Calculated properties

According to DD-r²SCAN + one-dimensional multiphonon theory with HSE06 coupling, a Pt substitutional in Si-I (net spin 1 μB at charge +1 and 0 μB at charge 0) (remark: the spin is unsure; the carrier changes its orbital on the way; from an extrapolated curve; such values missed their lab check badly, and real capture can be far faster) has a direct multiphonon hole capture cross-section at 300 K, charge state 0 of 1e-15 cm².
According to r²SCAN + one-dimensional multiphonon theory with HSE06 coupling, the complex formed by B on the Si site and an O vacancy in alpha-quartz SiO₂ (net spin 1 μB at charge 0 and 0 μB at charge -1) (remark: the pair isn't bound at some charges; one vibration describes it poorly; other routes probably dominate; such values missed their lab check badly, and real capture can be far faster) has a direct multiphonon hole capture cross-section at 300 K, charge state -1 of 3.8e-18 cm².
At the HSE06 + one-dimensional multiphonon theory level, a Ga vacancy in cubic GaAs (net spin 1 μB at charge -2 and 0 μB at charge -3) (remark: such values missed their lab check badly, and real capture can be far faster) shows a σ_n (direct multiphonon, 300 K, q = -2) of 2e-19 cm², a σ_n (direct multiphonon, 150 K, q = -2) of 6.8e-21 cm², a σ_n (direct multiphonon, 450 K, q = -2) of 7.4e-19 cm², a direct multiphonon rate coefficient for electron capture at T = 300 K into the defect with initial charge q = -2 of 9.6e-12 cm³/s and a thermal activation energy of σ_n near 300 K, electron capture at q = -2 of 0.10 eV.
At the r²SCAN + one-dimensional multiphonon theory with HSE06 coupling level, a Si vacancy in Si₂N₂O (Cmc2₁) (net spin 1 μB at charge +1 and 0 μB at charge 0) (remark: from an extrapolated curve; near or past the s-wave limit, so it only shows fast capture; such values missed their lab check badly, and real capture can be far faster) shows a direct multiphonon hole capture cross-section at 300 K, charge state 0 of 2.4e-14 cm².
At the HISS + one-dimensional multiphonon theory with HSE06 coupling level, C on N's site in beta-Si3N4 (P63/m) (on the N site with 3 Si neighbours at a mean 1.73 Å, net spin 1 μB at charge 0 and 0 μB at charge -1, in a metastable form at charge -1) (remark: other routes probably dominate; such values missed their lab check badly, and real capture can be far faster) shows a direct multiphonon hole capture cross-section at 300 K, charge state -1 of 6.5e-21 cm².
According to HISS + one-dimensional multiphonon theory with HSE06 coupling, the complex formed by Sc on the Hf site and the H interstitial in baddeleyite-type HfO₂ (net spin 1 μB at charge -1 and 0 μB at charge -2) (remark: one charge is never the lowest (negative U); the pair isn't bound at some charges; one vibration describes it poorly; the carrier changes its orbital on the way; the host also self-traps holes; other routes probably dominate; such values missed their lab check badly, and real capture can be far faster) has a direct multiphonon hole capture cross-section at 300 K, charge state -2 of 3e-21 cm².
At the r²SCAN + one-dimensional multiphonon theory with HSE06 coupling level, a C-vacancy complex in Ge-I (net spin 2 μB at charge -2 and 1 μB at charge -3) (remark: the spin is unsure; depends on the cell's size; one charge would lose its carrier to a band; such values missed their lab check badly, and real capture can be far faster) shows a σ_n (direct multiphonon, 300 K, q = -2) of 1.8e-19 cm².
At the HISS + one-dimensional multiphonon theory with HSE06 coupling level, Te on the O site in monoclinic ZrO₂ (on the O site with 4 Zr neighbours at a mean 2.21 Å, net spin 0 μB at charge +6 and 1 μB at charge +5) (remark: it has rearranged away from the named sites; one charge is never the lowest (negative U); an unsure charge correction; one vibration describes it poorly; the host also self-traps holes; the repulsion is overstated; such values missed their lab check badly, and real capture can be far faster) shows a direct multiphonon hole capture cross-section at 300 K, charge state +5 of 1.4e-23 cm².
At the r²SCAN + one-dimensional multiphonon theory with HSE06 coupling level, the complex formed by Hf on the In site and an O vacancy in InGaZnO₄ (P2/m) (with its cations ordered, on the In site with 6 O neighbours at a mean 2.19 Å and the O site with 1 Ga + 3 In neighbours at a mean 2.15 Å, net spin 1 μB at charge +2 and 0 μB at charge +1, in a metastable form at charge +1) (remark: one charge is never the lowest (negative U); the pair isn't bound at some charges; near or past the s-wave limit, so it only shows fast capture; such values missed their lab check badly, and real capture can be far faster) shows a σ_n (direct multiphonon, 300 K, q = +2) of 1.6e-13 cm².
At the r²SCAN + one-dimensional multiphonon theory with HSE06 coupling level, interstitial H in hexagonal La2O3 (P-3m1) (net spin 0 μB at charge +1 and 1 μB at charge 0) (remark: one charge is never the lowest (negative U); from an extrapolated curve; near or past the s-wave limit, so it only shows fast capture; such values missed their lab check badly, and real capture can be far faster) shows a σ_n (direct multiphonon, 300 K, q = +1) of 7.2e-15 cm².
At the HISS + one-dimensional multiphonon theory with HSE06 coupling level, the W interstitial in wurtzite GaN (net spin 0 μB at charge +4 and 1 μB at charge +3, in a metastable form at charge +3) (remark: the carrier changes its orbital on the way; from an extrapolated curve; other routes probably dominate; such values missed their lab check badly, and real capture can be far faster) shows a σ_n (direct multiphonon, 300 K, q = +4) of 1.5e-17 cm².
At the HSE06 + one-dimensional multiphonon theory level, Rh on the Si site in zincblende SiGe (F4̄3m) (an ordered alloy, net spin 0 μB at charge +1 and 1 μB at charge 0) (remark: the same atoms are lower as another defect; from an extrapolated curve; other routes probably dominate; such values missed their lab check badly, and real capture can be far faster) shows a σ_n (direct multiphonon, 300 K, q = +1) of 4.2e-21 cm², a σ_n (direct multiphonon, 150 K, q = +1) of 1.5e-24 cm², a σ_n (direct multiphonon, 450 K, q = +1) of 1.9e-19 cm², a direct multiphonon rate coefficient for electron capture at T = 300 K into the defect with initial charge q = +1 of 8.5e-14 cm³/s, a thermal activation energy of σ_n near 300 K, electron capture at q = +1 of 0.27 eV and a direct multiphonon hole capture cross-section at 300 K, charge state 0 of 1.9e-17 cm².
According to HISS + one-dimensional multiphonon theory with HSE06 coupling, interstitial Ir in 4H-SiC (P63mc) (net spin 0 μB at charge +3 and 1 μB at charge +2) (remark: one charge is never the lowest (negative U); the repulsion is overstated; such values missed their lab check badly, and real capture can be far faster) has a direct multiphonon hole capture cross-section at 300 K, charge state +2 of 2.3e-23 cm².
At the HSE06 + one-dimensional multiphonon theory level, Br on the O site in α-Al₂O₃ (R3̄c) (net spin 1 μB at charge +2 and 0 μB at charge +1, in a metastable form at charge +2) (remark: one charge is never the lowest (negative U); such values missed their lab check badly, and real capture can be far faster) shows a direct multiphonon hole capture cross-section at 300 K, charge state +1 of 4.8e-20 cm², a direct multiphonon hole capture cross-section at 150 K, charge state +1 of 3.9e-22 cm², a direct multiphonon hole capture cross-section at 450 K, charge state +1 of 5.2e-19 cm², a hole capture coefficient C_p at 300 K by direct multiphonon capture, initial charge state +1 of 3.8e-13 cm³/s and an E_a of the hole-capture cross-section σ_p(T) around 300 K (initial charge state q = +1) of 0.17 eV.
According to DD-r²SCAN + one-dimensional multiphonon theory with HSE06 coupling, the N interstitial in beta-Ga₂O₃ (C2/m) (net spin 0 μB at charge +3 and 1 μB at charge +2, in a metastable form at charge +3) (remark: the same atoms are lower as another defect; the host also self-traps holes; the repulsion is overstated; such values missed their lab check badly, and real capture can be far faster) has a direct multiphonon hole capture cross-section at 300 K, charge state +2 of 2.4e-24 cm².
According to HISS + one-dimensional multiphonon theory with HSE06 coupling, Ag on the Ti site in rutile TiO₂ (P4₂/mnm) (net spin 1 μB at charge 0 and 0 μB at charge -1, in a metastable form at charge 0) (remark: the spin is unsure; depends on the cell's size; from an extrapolated curve; such values missed their lab check badly, and real capture can be far faster) has a σ_n (direct multiphonon, 300 K, q = 0) of 3.6e-24 cm².